Simulation summary

PBEsol gives trigonal ScAlN2 [P3m1] (uniaxial [11-20] strain of -0.75%) a lowest q = 0 optical phonon frequency ν_opt (minus sign if imaginary) of 203.1 cm-1, an orientation-averaged phonon thermal conductivity at 300 K of 69.83 W m⁻¹ K⁻¹, a κL (⊥ c, 300 K) of 75.90 W m⁻¹ K⁻¹, a lattice thermal conductivity κL along c at 300 K of 57.68 W m⁻¹ K⁻¹ and an average lattice thermal conductivity of the isotopically pure crystal at 300 K of 69.86 W m⁻¹ K⁻¹.

PBEsol predicts that trigonal RbAu3Se2 [P-3m1] has a lowest q = 0 optical phonon frequency ν_opt (minus sign if imaginary) of 36.11 cm-1.

PBEsol gives trigonal Ba3ZrSn2O9 [P-3m1] a lowest q = 0 optical phonon frequency ν_opt (minus sign if imaginary) of 93.76 cm-1, a direction-averaged optical dielectric constant of 4.715, an isotropically averaged refractive index n(λ → ∞) of 2.171 and an optical birefringence (extraordinary minus ordinary) of -0.004.

HISS gives tetragonal Zr4Al [I4/m] a lowest q = 0 optical phonon frequency ν_opt (minus sign if imaginary) of 81.38 cm-1.

r²SCAN gives rhombohedral LaBiAl2O6 [R3] ((0001) in-plane biaxial strain of +3%, no out-of-plane cell relaxation) a lowest q = 0 optical phonon frequency ν_opt (minus sign if imaginary) of 61.99 cm-1, a direction-averaged optical dielectric constant of 4.941 and an isotropically averaged refractive index n(λ → ∞) of 2.223.

MACE-MPA-0 (machine-learned potential) predicts that hexagonal Ni6Ge2Si [P-62m] has a lowest q = 0 optical phonon frequency ν_opt (minus sign if imaginary) of 100.2 cm-1.

PBEsol predicts that tetragonal Li2ScBO4 [I-4] has a lowest q = 0 optical phonon frequency ν_opt (minus sign if imaginary) of 194.3 cm-1.

r²SCAN gives tetragonal In5P4Sb [I-4] a lowest q = 0 optical phonon frequency ν_opt (minus sign if imaginary) of 64.07 cm-1.

SevenNet-l3i5 (machine-learned potential) predicts that NiAs-type AuSn (+3% uniaxial deformation along [1-100], cell otherwise fixed) has a lowest q = 0 optical phonon frequency ν_opt (minus sign if imaginary) of 30.58 cm-1.

PET-OMat-S (machine-learned potential) gives rhombohedral GeCdZn5Se7 [R3m] a lowest q = 0 optical phonon frequency ν_opt (minus sign if imaginary) of -35.12 cm-1.

PBEsol predicts that rhombohedral LuRhF6 [R-3] has a lowest q = 0 optical phonon frequency ν_opt (minus sign if imaginary) of 98.26 cm-1.

r²SCAN predicts that trigonal CdZn5S4Se2 [P3m1] (under an applied pressure of 1 GPa) has a lowest q = 0 optical phonon frequency ν_opt (minus sign if imaginary) of 30.55 cm-1, a direction-averaged optical dielectric constant of 5.762 and an isotropically averaged refractive index n(λ → ∞) of 2.400.